Simulation summary

| compound | symmetry | system | functional | remark | result |
|---|---|---|---|---|---|
| MeSH adsorbed on bare anatase TiO2(101) | - | coverage 0.86 per nm², intact | RPBE-D3//r2SCAN+rVV10 | not checked against measurements | adsorption energy E_ads (negative = exothermic) -0.82 eV |
| Cl-doped amorphous In-Zn-O (one Cl_O, In:Zn = 1:1) | - | at an O site originally bonded to Zn at 1.95 Å, In at 2.05 Å, In at 2.11 Å | DD-PBE0 | a learned potential made the glass; not checked against measurements; one site in one model; includes a lasting rearrangement of the glass | transition level (+1/-1) below Ec -0.85 eV |
| gas-phase reaction TiCpCl3 → TiCl3 + Cp | - | - | ωB97M(2)//PBE0-D3(BJ) | not checked against measurements | BDE at 298 K 332.1 kJ mol⁻¹ |
| AlAu | P21/m, #11 | 0.2 at.% excess Al, cell with β = 92° | RPBE + dilute-defect thermodynamics | the same calculation in r2SCAN missed its lab check on diffusion in compounds; a lower path may exist | effective activation energy at 300 °C of diffusion by the Au vacancy, formation plus migration (across (100)) 1.38 eV; effective activation energy at 300 °C of diffusion by the Al antisite-vacancy pair, formation plus migration (across (100)) 1.25 eV; effective activation energy at 300 °C of diffusion by the Au antisite-vacancy pair, formation plus migration (across (100)) 3.55 eV; effective activation energy at 300 °C of diffusion by the divacancy, formation plus migration (across (100)) 1.95 eV; effective activation energy at 300 °C of diffusion by the Al interstitial, formation plus migration (across (100)) 1.79 eV |
| first transition state in the aqueous cleavage of the Si-N bond of Si(NHSiH3)(NH2)2-NH2 (a cluster model of silicon nitride) by F⁻ | - | 3 further explicit waters, etchant at 1 mol/L, associative path; at this point: Si-F forms | ωB97M-V/SMD//B3LYP-D4 | - | WBI(Si–N_leaving) 0.70; IAO partial charge of the central Si 1.73 e; leaving N atom charge (IAO) -1.01 e; Wiberg bond order (WBO) of the forming silicon–fluorine bond 0.15 |
| protonation of adsorbed acac by CH3OH* to form Hacac* and CH3O* on Mo(110) | - | Hacac: acetylacetone (enol), acac: acetylacetonate | r2SCAN+rVV10//rev-vdW-DF2 | the same calculation in rev-vdW-DF2 missed its lab check; a lower minimum lies just before the saddle | activation barrier from reactants adsorbed at infinite separation 0.16 eV |
| gas-phase reaction [SiF2]2 → 2 SiF2 | - | - | a collision-limit estimate on ωB97M-V//PBE0-D3(BJ) | not checked against measurements; at the collision or kT/h limit | upper bound on log10(k∞/s⁻¹) at 200 °C 13.0; upper bound on log10(k∞/s⁻¹) at 300 °C 13.1 |
| individual nickel adatom on the surface of monolayer 1T-SnS2 | - | including any reaction with the surface | rev-vdW-DF2 | the same calculation in r2SCAN+rVV10 missed its lab check; it reacts with the surface, and a lower structure may well be missing; the program warned about an electronic state | Eb = E_slab + E_atom − E_slab+atom 4.65 eV |
| monoclinic hafnium(IV) oxide | P21/c, #14 | B interstitial, charge +1, C1 symmetry, local vibrational mode: the highest of 2 | PBEsol at r2SCAN's lattice | its lab check passed, but had no case like this | harmonic frequency 1038 1/cm |
| Ta | Im-3m | step along [1-10] on the (110) surface, unreconstructed, one layer high, from the vicinal (5 5 -2) surface with terraces 8.2 Å wide, for the Ta atom with 13 neighbours within 3.41 Å | PBEsol | - | atomic shift from the bulk-truncated position perpendicular to the vicinal plane (positive toward the vacuum) 0.12 Å; average change from bulk in the lengths of bonds to neighboring atoms -0.3 %; εd − EF (occupied states only) -1.77 eV |
| amorphous InGaZnO4 (cooled at 3 K/ps) | - | Zn atom (bonded to 4 O at 1.98 to 2.01 Å), defect-free, quenched sample 8 | r2SCAN | such values missed their lab check; a learned potential made the glass | ⁶⁷Zn quadrupole coupling C_Q (eQV_zz/h) -12.4 MHz; quadrupolar asymmetry 0.41 |
| gas-phase reaction MoI3 → MoI2 + I | - | - | a collision-limit estimate on ωB97M-V//PBE0-D3(BJ) with Lindemann falloff | not checked against measurements | log10 of the upper limit to the rate constant in s⁻¹ at 300 °C in 100 Pa of N2 -8.0 |
| amorphous 2:1:1 indium-gallium-zinc oxide | - | In atom (with a share of the trapped electrons; neighbours O at 2.08, 2.19, 2.29, 2.49 and 2.51 Å; nearest metal Ga at 2.62 Å; 2.97 Å from the defect) at interstitial H (charge -1; as a hydroxyl; nearest metals In at 2.8 Å, In at 2.8 Å, In at 2.9 Å, In at 3.0 Å and In at 3.1 Å) | r2SCAN | not checked against measurements; a learned potential made the glass; it may ionize in a larger cell; metals trap two of the electrons, and in HSE06 such forms are almost never as stable as charge +1; includes a lasting rearrangement of the glass; without the cell's charged background, about 0.2 eV higher per unit of positive charge; with the core hole its sign may differ | In 1s BE shift (initial state only) vs. mean In BE of the defect-free film -0.01 eV; initial-state contribution to the In 1s binding energy shift, referenced to the same atom with no defect present 0.14 eV |
| a Si dangling bond (backed by two Ge and one Si) near the interface of HfO2/SiO2 on Si0.75Ge0.25(001) strained to Si | - | 0.6 Å into the Si0.75Ge0.25 from interface 4, the lower (001) face of Si0.75Ge0.25 against SiO2, total charge 0, reaction: Si• + HCl → Si-Cl + H | r2SCAN + transition-state theory with a kT/h prefactor | one path at one site in one model; a route with other bond changes is lower; the released atom ends up bonded, not free; not checked against measurements | lg(kf/s⁻¹), ZPE-corrected, at 125 °C 9.7; lg(kf/s⁻¹), ZPE-corrected, at 400 °C 11.2; log10(k_reverse [s⁻¹]) at 125 °C, incl. ZPE 3.7; log10(k_reverse [s⁻¹]) at 400 °C, incl. ZPE 7.7 |
| amorphous 1:2:1 indium-gallium-zinc oxide | - | In atom (bonded to 5 O; 3.58 Å from the defect) at an O vacancy holding one H (charge -1; as H on metal; the missing O was bonded to 1 In and 2 Ga; nearest metals Ga at 1.9 Å, In at 2.5 Å, Ga at 2.7 Å, In at 3.0 Å and In at 3.6 Å) | r2SCAN | such values missed their lab check, which had only other elements; a learned potential made the glass; metals trap two of the electrons, and in HSE06 such forms are almost never as stable as charge +1; includes a lasting rearrangement of the glass | ¹¹⁵In quadrupolar coupling constant C_Q -271 MHz; quadrupolar asymmetry 0.59 |
| gas-phase electron-impact dissociative ionization e + HfOI2 → HfOI⁺ + I + 2e | - | - | ωB97M-V//ωB97X-D3(BJ) | not checked against measurements | thermochemical threshold at 0 K 11.04 eV |